Crystal, Space group, System, Method, Surface energy [J/m²]
NbV2C (niobium vanadium carbide), Cmcm, (041) facet, r2SCAN meta-GGA, 2.92